Computed values

* MoS4Te [P2/m], +2% (100) biaxial strain: OFR2 total magnetic moment per atom 0.33 Bohr magnetons per atom
* AlBGa3P5 [R3m], -2.25% axial strain in the [11-20] direction: HSE06 a 3.738 Å, unit-cell parameter c 46.41 Å, density ρ 3.619 g/cm3, avg. NN distance rNN 2.230 Å, distance from gallium to the closest atom in its first coordination shell 2.307 Å, distance from Ga to its farthest first-shell neighbor 2.358 Å
* HgSe2Te3Zn4 [R3m]: LDA volume 25.9 Å3/atom
* AuPt [P4/nmm]: HISS+SOC computed bandgap energy 0.00 eV [experiment: Au0.5Pt0.5 (alloy): band gap 0 eV (metallic, no gap)]
* Hf3SSe2Te3 [P3m1], -4.5% (0001) biaxial strain: r2SCAN+D3(BJ) (remark: without LO-TO splitting) highest phonon wavenumber at q = 0 (without LO–TO splitting) 313 1/cm
* AlAs6Ga3In3Sb [Cm]: SevenNet-l3i5 (machine-learned potential) E_f -0.28 eV per atom
* AsCa2PS6 [R3]: HSE12 computed Eg (direct) 3.878 eV
* barium titanium sulfide [C2/m]: r2SCAN mean distance between the titanium site and the 6 closest atoms 2.428 Å